Compound	Space group	System	Theory	Remark	Result
rhombohedral B₄N₂AsP	R3m	-	BLYP	-	electronic density of states near the Fermi level (within about 0.2 eV) 0.035 states/eV per atom
(100) tetragonal Ni-Mn-Ga compound Ni₂MnGa surface	I4/mmm	7.6 Å thick film	GGA-PBE	-	electronic density of states near the Fermi level (within about 0.2 eV) 0.703 states/eV per atom; spin polarization near the Fermi level -15.26 %; maximum site-projected spin moment 3.776 Bohr magnetons
hcp Ru	P63/mmc	(0001) surface, 10.6 Å film	PBE+SOC	-	electronic density of states near the Fermi level (within about 0.2 eV) 1.139 states/eV per atom
(100) C38-type manganese aluminum germanide surface	-	7.7 Å thick film	rVV10	-	electronic density of states near the Fermi level (within about 0.2 eV) 0.664 states/eV per atom; spin polarization near the Fermi level -15.60 %; maximum site-projected spin moment 2.430 Bohr magnetons
α-titanium tribromide	-	ultrathin sheet, 2 layers thick	LDA	-	electronic density of states near the Fermi level (within about 0.2 eV) 0.741 states/eV per atom; spin polarization near the Fermi level 97.63 %; maximum site-projected spin moment 0.856 Bohr magnetons
(010) MnP-type chromium phosphide surface	-	4.5 Å thick film	GGA-PBEsol	doubtful	electronic density of states near the Fermi level (within about 0.2 eV) 1.032 states/eV per atom
(110) fcc palladium surface	-	9.6 Å thick film	LDA (VWN)	doubtful: the average over energy may be far from the value at the Fermi level itself, and can even change the other way	electronic density of states near the Fermi level (within about 0.2 eV) 2.266 states/eV per atom
(001) tetragonal W-Mo compound W₂Mo surface	I4/mmm	9.5 Å thick film	optB88-vdW	-	electronic density of states near the Fermi level (within about 0.2 eV) 1.020 states/eV per atom
(100) monoclinic PtCoGeSi surface	P2₁	14.3 Å thick film	GGA-PBEsol	doubtful: the k-mesh, or the interpolation on it, may be too coarse	electronic density of states near the Fermi level (within about 0.2 eV) 0.542 states/eV per atom
monoclinic tungsten molybdenum silicide W₂MoSi₆	C2/m	-	LDA	-	electronic density of states near the Fermi level (within about 0.2 eV) 0.087 states/eV per atom
(101̄0) trigonal hafnium zirconium nitride HfZr₂N₃ surface	P3̄m1	8.3 Å thick film	vdW-DF-C09	-	electronic density of states near the Fermi level (within about 0.2 eV) 0.498 states/eV per atom
TiBi2AlO6	R-3	(11-20) surface, 8.3 Å film	r²SCAN	-	electronic density of states near the Fermi level (within about 0.2 eV) 0.166 states/eV per atom
Sb2InP3	P-6m2	(11-20) surface, 4.6 Å film	r²SCAN+D3(BJ)	doubtful	electronic density of states near the Fermi level (within about 0.2 eV) 0.449 states/eV per atom
(100) tetragonal ordered Si₂.₅Ge₁.₅C surface	I4̄m2	5.4 Å thick film	rev-vdW-DF2	-	electronic density of states near the Fermi level (within about 0.2 eV) 0.407 states/eV per atom
1T-platinum diselenide	-	ultrathin sheet, 4 layers thick	r²SCAN	doubtful	electronic density of states near the Fermi level (within about 0.2 eV) 0.140 states/eV per atom
(010) orthorhombic ordered Zr₀.₅Ti₀.₅Si surface	Pmc2₁	5.1 Å thick film	LDA	-	electronic density of states near the Fermi level (within about 0.2 eV) 1.177 states/eV per atom
(112̄0) rhombohedral Ti₂CO surface	R3̄m	9.0 Å thick film	GGA-PBEsol	-	electronic density of states near the Fermi level (within about 0.2 eV) 0.358 states/eV per atom
(110) tetragonal V-Au compound VAu₄ surface	I4/m	9.2 Å thick film	GGA-PBE	-	electronic density of states near the Fermi level (within about 0.2 eV) 0.868 states/eV per atom; spin polarization near the Fermi level 62.33 %; maximum site-projected spin moment 2.133 Bohr magnetons
monoclinic MoZrSe₂Te₂	Pm	ultrathin sheet, 2 layers thick	r²SCAN+rVV10	-	electronic density of states near the Fermi level (within about 0.2 eV) 0.525 states/eV per atom
tetragonal Cd (cadmium)	I4/mmm	(001)-oriented surface, 4.3 Å thick film	WC	doubtful	electronic density of states near the Fermi level (within about 0.2 eV) 0.559 states/eV per atom
(001) tetragonal Zr-Ag compound Zr₂Ag surface	I4/mmm	11.9 Å thick film	PW91	-	electronic density of states near the Fermi level (within about 0.2 eV) 1.335 states/eV per atom
NaTl (sodium thallide)	-	slab model of the (110) surface, around 8 angstroms thick, outermost sodium swapped out for lead	LDA	doubtful	electronic density of states near the Fermi level (within about 0.2 eV) 0.467 states/eV per atom
(112̄0) hexagonal ordered Mo₀.₅W₀.₅N surface	P6̄m2	8.5 Å thick film	rev-vdW-DF2	-	electronic density of states near the Fermi level (within about 0.2 eV) 0.504 states/eV per atom
(010) FeB-type PtY surface	-	9.0 Å thick film	r²SCAN	-	electronic density of states near the Fermi level (within about 0.2 eV) 0.564 states/eV per atom